Calculated properties

a bilayer of α-In2Se3-type Al2Te3 (fourfold side down) in AbBcA BaAcB stacking, sites lettered from the bottom, anions in capitals by rev-vdW-DF2 (remark: not checked against measurements; rough, as the gap is nearly or fully closed; sensitive to the choice of valence shells) -> van der Waals gap (distance between facing atomic planes) 3.439 angstrom
AbbA BccB stacking of GaSe-type Ga<sub>2</sub>SSe (S-Ga-Ga-Se from the bottom) on GaSe-type Ga<sub>2</sub>SSe (Se-Ga-Ga-S from the bottom), sites labeled bottom to top, uppercase for anions and lowercase for cations by LDA (remark: not checked against measurements) -> van der Waals gap (distance between facing atomic planes) 2.974 angstrom, electrostatic potential jump from the vacuum below to the vacuum above -15.3 mV, interlayer shear mode (SM) frequency for rigid layers 16.3 1/cm, LB mode frequency (rigid-layer approximation) 27.3 1/cm, interlayer electrostatic potential difference (top minus bottom, averaged over each layer's atoms) -17.3 mV
double-layer MoSSe with AbA BcB stacking order and Se-terminated outer surfaces (planes Se, Mo, S, S, Mo, Se), compressed along the stacking direction at 8 GPa, stacking written bottom first, anions in caps by r²SCAN+rVV10 (remark: not checked against measurements) -> van der Waals gap (distance between facing atomic planes) 2.564 angstrom, electrostatic potential jump from the vacuum below to the vacuum above -152.6 mV, interlayer shear mode (SM) frequency for rigid layers 35.6 1/cm, LB mode frequency (rigid-layer approximation) 65.0 1/cm, VB1–VB2 splitting at K 163 meV, interlayer electrostatic potential difference (top minus bottom, averaged over each layer's atoms) -148.9 mV
a bilayer of GaSe-type Ga2SSe (Se-Ga-Ga-S from the bottom) on HfS2 in AbC AbbA stacking, sites lettered from the bottom, anions in capitals, strained to a common lattice by r²SCAN+rVV10 (remark: not checked against measurements) -> van der Waals gap (distance between facing atomic planes) 3.163 angstrom, electrostatic potential jump from the vacuum below to the vacuum above -170.7 mV, interlayer shear mode (SM) frequency for rigid layers 14.9 1/cm, LB mode frequency (rigid-layer approximation) 28.6 1/cm, net number of electrons transferred per unit area from the lower layer to the upper layer -1.09 ×10¹² cm⁻²